| Compound | Case | Theory | Remark | log₁₀ of the barrier-crossing rate (s⁻¹ per free site) from the gas phase at 25 °C and 1 Torr | log₁₀ of the barrier-crossing rate (s⁻¹ per free site) from the gas phase at 250 °C and 1 Torr | log₁₀ of the barrier-crossing rate (s⁻¹ per free site) from the gas phase at 600 °C and 1 Torr | Decadic logarithm of the barrier-crossing rate constant in s⁻¹ from the adsorbed state at 25 °C | Decadic logarithm of the barrier-crossing rate constant in s⁻¹ from the adsorbed state at 250 °C |
|---|---|---|---|---|---|---|---|---|
| Si(111) with a monolayer of H (one on each outermost Si atom) | etch step (*Si)SiHCl2 + HCl(g) → *SiH + SiHCl3(g) (HCl breaking the last Si-Si back bond), computational cell spanning 1.15 nm² in the surface plane | transition-state theory on HSE06-D3(BJ)//r2SCAN+rVV10 | r2SCAN+rVV10 missed its lab check on barriers | -21.1 | -11.0 | -5.4 | -15.8 | -4.2 |